DFT results

r2SCAN meta-GGA predicts that CuInZrSe3 (Cmcm) has a field gradient Vzz (Cu) of 0.82 ×10²¹ V/m², a field gradient's asymmetry (Cu) of 0.27, a quadrupole coupling size (Cu) of 4.36 MHz, a highest NQR line (Cu) of 2.21 MHz, a field gradient Vzz (In) of 1.28 ×10²¹ V/m² and a field gradient's asymmetry (In) of 0.94.

r2SCAN+U predicts that K3Sr2PuO6 (C2/m) has a site moments (Pu) of 2.82 μB.

r2SCAN+SOC gives C14H20N6O8S2Zn (P-1) a valence spin splitting of 0.00 meV, a valence spin splitting coefficient α of 0.00 eV Å, a conduction spin splitting of 0.00 meV and a conduction spin splitting coefficient α of 0.00 eV Å.

r2SCAN shifted to the HSE06 gap predicts that NaSr2IrO6 (P2_1/c) has a refractive index at long wavelengths of 3.26, an electronic permittivity of 10.7, a refractive index at 589 nm of 2.14, a birefringence at long wavelengths of 0.932, a birefringence at 589 nm of 1.376 and an onset of direct absorption at 1 per μm of 1.28 eV.